{"formula": "GeC5Si2(0 1 0) surface", "sg": "Cm", "case": "thickness t = 7.5 Å", "xc": "LAK", "remark": "doubtful: it includes the strain energy of another functional's geometry", "E_surf [J m-2]": 2.5}
{"formula": "HfW2Ti5C8", "sg": "C2/m", "case": "neutral W vacancy, 32-atom cell", "xc": "PBE", "near-Fermi-level density of states (DOS, window half-width ≈ 0.4 eV) [states/eV per atom]": 0.259}
{"formula": "hexagonal lanthanum oxysulfide(11-20) surface", "case": "thickness t = 6.1 Å", "xc": "PBE", "average distance from each atom to its closest neighbor [Å]": 2.444, "extent of the slab's atomic coordinates along the surface normal [Å]": 4.186, "minimum interatomic distance [Å]": 2.274}
{"formula": "wurtzite zinc oxide", "sg": "P63mc", "xc": "PBE", "formation enthalpy [eV/atom]": -1.4, "experimental value": "formation enthalpy = -348.3 kJ/mol (zincite, 298 K)"}